First-principles data

PBEsol ΔSCF on HSE06 geometries gives an O atom (bonded to 2 Si at 1.61 to 1.63 Å with an angle of 150°; 2.5 Å from the defect's centre; 0.2 Å into the amorphous SiO2 from the interface) at interstitial H (charge +1; 1.3 Å into the Si from the interface) in a stack of SiO2-covered Si(110) (remark: atoms' shifts narrowly missed their lab check; one small model of the interface) an O 1s chemical shift relative to the same atom in the absence of the defect of 0.86 eV, an O 1s binding-energy shift excluding final-state screening, vs. the same atom with no defect of 0.87 eV and a final-state (screening) contribution to the O 1s binding energy shift relative to the same atom in the defect-free structure of -0.01 eV.

HSE06 ΔSCF on r2SCAN geometries gives the O atom (of those within 4 Å) whose 1s level changes most at an O vacancy holding two H (charge 0) in low-density a-InGaZnO4 (ρ = 4.75 g/cm³) (remark: not checked against measurements; a learned potential made the glass; some sites include a lasting rearrangement of the glass) a mean O 1s binding energy of 10 sites minus that of all O atoms in the defect-free film of -0.12 eV, a shift in O 1s core-electron binding energy (ΔCEBE) from the O average of the film without defects, minimum of 10 sites of -0.89 eV, a maximum ΔEB(O 1s) over 10 sites, referenced to the mean for O in the defect-free film of 0.63 eV and a dispersion (1 s.d.) of oxygen 1s core-level shifts among 10 sites of 0.43 eV.

LAK ΔSCF on r2SCAN geometries predicts that an O atom (of a hydroxyl; neighbours In at 2.16 Å (which has 6 O), In at 2.24 Å (4 O); H at 0.973 Å; 0.97 Å from the defect) at interstitial H (charge -1; as a hydroxyl; nearest metals In at 2.5 Å, Ga at 2.7 Å, In at 2.8 Å, In at 2.8 Å and In at 3.1 Å) in amorphous In-Ga oxide (In:Ga = 3:1) (remark: a learned potential made the glass; metals trap two of the electrons, and in HSE06 such forms are almost never as stable as charge +1; without the cell's charged background, about 0.2 eV higher per unit of positive charge) has a XPS chemical shift ΔEb of the O 1s level relative to its mean in the defect-free film of 0.84 eV.

r2SCAN ΔSCF predicts that an O atom (neighbours Ga at 1.83 Å (which has 4 O), Ga at 2.01 Å (6 O), In at 2.11 Å (5 O)) in amorphous In-Ga oxide (In:Ga = 1:1) (defect-free, quenched sample 5) (remark: not checked against measurements; a learned potential made the glass) has a XPS chemical shift ΔEb of the O 1s level relative to its mean in the defect-free film of -0.19 eV.

r2SCAN ΔSCF on HSE06 geometries gives an O atom (bonded to 3 Al at 1.77 to 1.83 Å; 3.6 Å from the defect's centre; 1.0 Å into the amorphous Al2O3 from the interface) at interstitial H (charge -1; 1.1 Å into the amorphous Al2O3 from the interface) in a stack of amorphous Al2O3 on β-Ga2O3(-201) (remark: atoms' shifts narrowly missed their lab check; one small model of the interface; the glass has partly ordered; includes this model's interface dipole) a ΔBE of the O 1s level relative to the mean β-Ga2O3 line without the defect of -0.56 eV.

HSE06 ΔSCF gives an O atom (bonded to 1 H at 1.01 Å, 1 Zn at 2.02 Å and 2 In at 2.12 to 2.41 Å; bonded to the added H; 6.6 Å into the amorphous In3GaZn2O8 from the other interface) at Sn on In's site with added H (charge +2; 7.1 Å into the amorphous In3GaZn2O8 from the interface) in a stack of all-amorphous Al2O3-on-In3GaZn2O8 stack (remark: atoms' shifts narrowly missed their lab check; one small model of the interface) an O 1s chemical shift relative to the same atom in the absence of the defect of 2.42 eV.

PBEsol ΔSCF on r2SCAN geometries predicts that the yttrium-tantalum pair (YZr–TaZr) in monoclinic O2Zr (space group P21/c, monoclinic) (charge 0, atom: O with 1 Ta at 1.91 Å, 1 Zr at 2.19 Å and 1 Y at 2.23 Å, 1.9 Å from the defect) (remark: such values missed their lab check) has an O 1s binding energy shift with respect to the corresponding site in the pristine bulk of 0.11 eV and a ΔEB(O 1s) relative to the perfect-crystal O site average of -0.11 eV.

PBEsol ΔSCF on HSE06 geometries gives an O atom (bonded to 2 Si at 1.79 to 1.91 Å and 1 In at 2.19 Å; 2.4 Å from the defect's centre; 0.4 Å into the amorphous SiO2 from the interface) at interstitial O (charge -2; 1.6 Å into the amorphous SiO2 from the interface) in a stack of all-amorphous SiO2-on-InGaZnO4 stack (remark: atoms' shifts narrowly missed their lab check; one small model of the interface; includes a wider rearrangement of the stack; atoms move off their sites; includes this model's interface dipole) an O 1s core-level shift with respect to the mean binding energy in the interior of a-InGaZnO4 without the defect of -0.81 eV, an O 1s initial-state shift with respect to the average binding energy in the interior of the amorphous InGaZnO4 without the defect of -1.37 eV and a total minus initial-state O 1s BE shift, both measured from the mean line inside the amorphous InGaZnO4 with the defect absent of 0.56 eV.

PBEsol ΔSCF on r2SCAN+rVV10 geometries gives an O atom (in C4H10AlO; bonded to C and Al; accepting an H bond from O) of the adsorbed product of the step O-H* + AlMe2(OiPr) → O-AlMe(OiPr)* + CH4 on a-Ta2O5 functionalized with OH at 4.7 groups/nm² (adsorbed at a surface density of 0.79 × 10¹⁴ per cm²) (remark: not checked against measurements; one small patch, and a learned potential made the glass; the surface is metastable, as it has a lower form; the product may have lower forms) an O 1s core-level shift (CLS) referenced to the O with bonded neighbors C and Al in the free Me2Al(OiPr) molecule of -1.13 eV.

HSE06 ΔSCF on r2SCAN geometries predicts that an O atom (neighbours Zn at 1.98 Å (which has 3 O), In at 2.05 Å (3 O), In at 2.20 Å (6 O), Zn at 2.38 Å (5 O); 2.9 Å from the defect) at an O vacancy holding one H (charge -1; as H on metal; the missing O was bonded to 1 In and 2 Zn; nearest metals Zn at 1.9 Å, Zn at 2.0 Å, In at 2.4 Å, In at 2.7 Å and Zn at 2.8 Å) in non-crystalline In–Ga–Zn oxide with [In]:[Ga]:[Zn] = 5:1:6 (remark: not checked against measurements; a learned potential made the glass; metals trap two of the electrons, and in HSE06 such forms are almost never as stable as charge +1; without the cell's charged background, about 0.2 eV higher per unit of positive charge) has a XPS chemical shift ΔEb of the O 1s level relative to its mean in the defect-free film of -0.09 eV.

r2SCAN ΔSCF on r2SCAN+rVV10 geometries predicts that an O atom (bonded to C and Si; one of 2 alike) of intact adsorbed Si(OMe)4 on clean Cu(111) (adsorbed at a surface density of 1.14 × 10¹⁴ per cm²) (remark: not checked against measurements; the hole is probably overscreened in this small cell) has a core-level O 1s binding-energy shift (relative to O bonded to C and Si in gaseous Si(OMe)4, after adding the adsorbate-free surface's work function) of 0.02 eV and a final-state (screening) part of the O 1s shift (relative to O bonded to C and Si in gaseous Si(OMe)4, after adding the adsorbate-free surface's work function) of -1.48 eV.

HSE06 ΔSCF gives an O atom (bonded to 3 Al at 1.78 to 1.95 Å and 1 Zn at 2.01 Å; 1.1 Å into the amorphous Al2O3 from the interface) in a stack of all-amorphous Al2O3-on-InGa3Zn2O8 stack (remark: atoms' shifts narrowly missed their lab check; one small model of the interface) a ΔEB(O 1s) referenced to the average line position inside the a-Al2O3 layer of 0.48 eV.